atomic nitrogen adsorbed as a layer on Ni(111), slab area 0.85 × 10⁻¹⁴ cm² per cell by r2SCAN+rVV10//rev-vdW-DF2 (remark: not checked against measurements; lies above a mixture of thinner and denser layers in rev-vdW-DF2; its magnetic state may differ from rev-vdW-DF2's) => adlayer formation energy per adsorbate at 11.8/nm², with gas-phase N2 as the reference state 0.20 eV, adlayer formation energy per adsorbate at 17.7/nm², with gas-phase N2 as the reference state 1.18 eV
BO* → B* + O* on Si-terminated NbSi2(10-12) by rev-vdW-DF2 => length of the breaking B-O bond in the transition state 2.16 angstrom, rigid-slab imaginary frequency at the first-order saddle point, given as a positive number 187 1/cm, net atomic Bader charges summed over the adsorbate in the transition state -2.77 e, zero-point energy correction to the forward activation energy -0.02 eV